compound & symmetry & case & method & result & measured \\
\hline
Al2PtRu & P4/mmm, No. 123 & - & r²SCAN & unit cell dimension a 4.180 Å; unit-cell edge length c 3.114 Å & - \\
GaNb3C & Cmcm, No. 63 & Ti-for-Nb substitution (Ti_Nb) (14-fold site), 1 in every 18 substituted & r²SCAN & unit cell dimension a 3.283 Å; lattice parameter b 10.74 Å; unit-cell edge length c 8.407 Å; average bond length at the dopant site (2 nearest neighbors) 2.135 Å; atomic volume change ΔΩ/Ω0 -0.287 % & - \\
Zn5Ag4 & I4/mmm, No. 139 & Au-for-Zn substitution (Au_Zn) (next to 4 Ag and 8 Zn), 1 in every 15 substituted & r²SCAN & unit cell dimension a 8.470 Å; unit-cell edge length c 3.913 Å; average bond length at the dopant site (12 nearest neighbors) 2.784 Å; atomic volume change ΔΩ/Ω0 1.057 % & - \\
Ag3Pt & I4/mmm, No. 139 & - & r²SCAN & unit cell dimension a 4.081 Å; unit-cell edge length c 7.991 Å & - \\
ZnInNi2 & I4/mmm, No. 139 & - & r²SCAN & unit cell dimension a 4.231 Å; unit-cell edge length c 5.996 Å; mass density 9.209 g/cm3; nearest-neighbor distance averaged over all atoms 2.593 Å; mean bond length at the In site for 12-fold coordination 2.726 Å & - \\
Hf4ZnN2S & P-6m2 & C substituting for N, 1 in 8 & r²SCAN & unit cell dimension a 3.276 Å; unit-cell edge length c 12.87 Å; average bond length at the dopant site (6 nearest neighbors) 2.257 Å; atomic volume change ΔΩ/Ω0 0.495 % & - \\
La3Pt2Ge4 & C2/m & - & r²SCAN & unit cell dimension a 11.45 Å; lattice parameter b 4.347 Å; unit-cell edge length c 8.561 Å; mass density 8.710 g/cm3; nearest-neighbor distance averaged over all atoms 2.719 Å; cell angle beta (conventional cell) 100.8 degrees & - \\
CdI2-type titanium(IV) telluride & - & - & r²SCAN+D3(BJ) & unit cell dimension a 3.779 Å; unit-cell edge length c 6.549 Å & a = 3.77, c = 6.49 Å (hexagonal) \\
NbTiZr4N6 & P3m1, No. 156 & C-for-N substitution (C_N) (site 2 of 6), 1 in every 24 substituted & r²SCAN & unit cell dimension a 3.187 Å; average bond length at the dopant site (6 nearest neighbors) 2.265 Å; atomic volume change ΔΩ/Ω0 0.416 % & - \\
Pd4RuSc5 & P4/mmm, No. 123 & - & r²SCAN & unit cell dimension a 3.261 Å; unit-cell edge length c 16.47 Å; mass density 7.123 g/cm3; nearest-neighbor distance averaged over all atoms 2.816 Å; minimum interatomic distance 2.766 Å & - \\
Al3Ga3In2N8 & R3m, No. 160 & Cd-for-Al substitution (Cd_Al) (site 1 of 3), 16.7% Cd substitution & r²SCAN & unit cell dimension a 3.034 Å; unit-cell edge length c 60.60 Å; average bond length at the dopant site (6 nearest neighbors) 2.383 Å; atomic volume change ΔΩ/Ω0 3.197 % & - \\
SbTaO4 & Pnna, No. 52 & Mo-for-Ta substitution (Mo_Ta), 1 in every 8 substituted & r²SCAN & unit cell dimension a 5.536 Å; lattice parameter b 11.88 Å; unit-cell edge length c 4.944 Å; average bond length at the dopant site (6 nearest neighbors) 1.979 Å; atomic volume change ΔΩ/Ω0 -0.982 % & - \\